compound, space group, functional, remark, ω_max(Γ) [cm^-1]
ordered InTe0.5Se0.5, Fmmm, MACE-MPA-0 (machine-learned potential), without LO-TO splitting, 206